DFT results

Crystal & Symmetry & System & Functional & Result \\
\hline
Cu₂CdGeTe₂S₂ & C2, No. 5 & Hᵢ & HSE06 hybrid DFT & (0/+1) defect level above the top of the valence band 1.04 eV; (0/+1) defect level below the bottom of the conduction band 0.00 eV \\
3R β-copper thiocyanate & R3m, No. 160 & Cl_S & HSE06 hybrid DFT & (-1/0) defect level above the top of the valence band 0.69 eV; (-1/0) defect level below the bottom of the conduction band 2.73 eV \\